Simulation summary

tetragonal ZnCoSe2 [P-4m2] | r²SCAN+rVV10 | magnetization M: 0.00 Bohr magnetons per atom